Calculated properties

compound & symmetry & case & functional & remark & result & measured \\
\hline
Al₃N₂P & Imm2, orthorhombic & (100) surface, d_slab = 10.0 Å & GGA-PBE & - & avg. NN distance rNN 1.947 angstrom; extent of the slab's atomic coordinates along the surface normal 9.561 angstrom; shortest interatomic distance d_min 1.808 angstrom & - \\
Al2TeSe & R3m & sheet, 1 layer & PBEsol+D3(BJ) & doubtful & IP 5.36 eV & - \\
TiZrSi₂O₈ & P3, trigonal & - & RPBE & - & V/N 20.3 Å³ per atom & - \\
Ag3Cu3In2 & Pmm2 & - & PBE+D3 & - & average DOS within approximately ±0.4 eV of the Fermi level 0.268 states/eV per atom & - \\
alpha-quartz SiO2 & P3121 & (0001) surface, 7.3 Å film & HSE06@PBE & - & IP 9.88 eV & SiO2 (amorphous): ionisation energy 9.4 eV \\
Pb₄Te₃S & Pm3̄m, cubic & - & PET-OMAD-S (machine-learned potential) & doubtful: the cell and its end members may not have kept one structure & energy of mixing ΔE_mix (reference states: PbS and PbTe, both in space group Fm3̄m) 53.38 meV atom⁻¹ & - \\
Hg3Zn3Se3Te2S & P31m & neutral Se vacancy, 36-atom cell, from the pure elements & r²SCAN & - & formation enthalpy 1.44 eV & - \\
Al2PSb & R3m & (11-20) surface, 16.6 Å film & GGA-PBE & - & electron affinity 4.23 eV & - \\
Sn₃Mg₅K₂ & I4/mmm, tetragonal & Au-on-Mg substitution (AuMg) (14-fold site), Au doping level: 10% & GGA-PBE & - & average DOS within approximately ±0.4 eV of the Fermi level 0.396 states/eV per atom & - \\
antimony nitride & - & 2D form & LDA & doubtful: it relaxed to a cell whose proportions differ from the given one's by over 8% & electron affinity 3.24 eV & - \\
NbSiC₂ & P3m1, trigonal & - & SevenNet-l3i5 (machine-learned potential) & without LO-TO splitting & top zone-centre optical mode 707 cm-1 & - \\
CdPbTe₂ & R3̄m, rhombohedral & neutral Cd antisite on the Te site (CdTe), 28 atoms per supercell & GGA-PBE & - & average DOS within approximately ±0.4 eV of the Fermi level 0.248 states/eV per atom & - \\
Sn₂TiS₃Se₃ & P3m1, trigonal & Bi-on-Sn substitution (BiSn) (site 2 of 2), substituted fraction x = 1/8 & HSE & doubtful & net spin magnetic moment per cell 0.500 Bohr magnetons; largest local magnetic moment (spin contribution) 0.058 Bohr magnetons & - \\
TiSi₆C₇ & R3m, rhombohedral & B-on-C substitution (BC) (site 3 of 7), B doping level: 14.3% & GGA-PBEsol & - & lattice constant a 3.110 angstrom; c lattice constant 55.28 angstrom; mean dopant-site bond length (CN = 4) 2.070 angstrom; volume change per atom 3.068 % & - \\
MoWSi₄ & Imma, orthorhombic & Mn-on-W substitution (MnW), Mn doping level: 25% & LDA & - & average DOS within approximately ±0.4 eV of the Fermi level 0.184 states/eV per atom & - \\
Ga₂TeSe & R3m, rhombohedral & As-on-Te substitution (AsTe), ε_biaxial = -1%, strain plane (0001) in the ordered-cell basis, doping level 1/7 & PBE+D3(BJ) & - & lattice constant a 3.899 angstrom; c lattice constant 24.06 angstrom; mean dopant-site bond length (CN = 3) 2.438 angstrom; volume change per atom -1.764 % & - \\
Rh₂LaAs₂ & P4/nmm, tetragonal & - & r²SCAN & - & average DOS within approximately ±0.2 eV of the Fermi level 0.658 states/eV per atom & - \\
WNbC₂ & P4/mmm, tetragonal & - & GGA-PBEsol & - & V/N 10.6 Å³ per atom & - \\
Sn₂Ge₅Si & P3m1, trigonal & P-on-Sn substitution (PSn) (next to 1 Ge and 3 Si), substituted fraction x = 1/8 & GGA-PBE & - & lattice constant a 4.192 angstrom; c lattice constant 13.64 angstrom; mean dopant-site bond length (CN = 4) 2.457 angstrom; volume change per atom -1.811 % & - \\
TaSn2Se6 & P-3m1 & Bi substituting for Sn, 1 in 8 & PBE+D3(BJ) & - & substitutional energy 1.01 eV & - \\
CaGa2Sb2 & R-3m & neutral Ga vacancy, 35-atom cell & r²SCAN & - & average DOS within approximately ±0.4 eV of the Fermi level 0.196 states/eV per atom & - \\
MgZrN2 & R-3m & (11-20) surface, 9.7 Å film & GGA-PBE & - & electron affinity 2.54 eV & - \\
Ga₃As₂Sb & Imm2, orthorhombic & (010) surface, d_slab = 6.3 Å & GGA-PBE & - & avg. NN distance rNN 2.531 angstrom; extent of the slab's atomic coordinates along the surface normal 4.639 angstrom; shortest interatomic distance d_min 2.497 angstrom & - \\
CsCl-type thallium(I) iodide & - & neutral I vacancy defect (VI), I-rich limit, 32-atom supercell & r²SCAN & - & formation enthalpy 2.66 eV & - \\
MoTaSe₄ & P6̄m2, hexagonal & In-on-Mo substitution (InMo), substituted fraction x = 1/4 & optB88-vdW & doubtful: it includes the strain energy of another functional's geometry & substitutional energy 3.71 eV & - \\
B1 silver bromide & - & (001) surface, d_slab = 8.8 Å & r²SCAN & - & electron affinity 4.25 eV & AgBr (Fm-3m): electron affinity 3.5 eV \\
Al₂TiN₃ & Pmmn, orthorhombic & (010) surface, d_slab = 6.1 Å & GGA-PBEsol & - & surface energy 1.59 J m-2 & - \\
MoWTe₄ & Pmn2₁, orthorhombic & 2D form, 2 layers thick & PBE+D3(BJ) & doubtful: the result may have an error that comes from the set-up or the analysis & WF 4.40 eV & - \\
Zn₃Si₂GeN₆ & P31m, trigonal & Al-on-Si substitution (AlSi), substituted fraction x = 1/6 & r²SCAN & - & lattice constant a 5.351 angstrom; c lattice constant 5.251 angstrom; mean dopant-site bond length (CN = 4) 1.916 angstrom; volume change per atom 0.309 % & - \\
LiH & Fm-3m & (110) surface, 11.4 Å film & LDA & doubtful: it includes the strain energy of another functional's geometry & surface energy 0.88 J m-2 & - \\
PdTh & Pnma, orthorhombic & (001) surface, d_slab = 11.6 Å & r²SCAN & - & surface energy 1.45 J m-2 & - \\
HfMoP2 & Imm2 & - & PET-MAD-S 1.6 (machine-learned potential) & - & bulk modulus K 156 GPa & - \\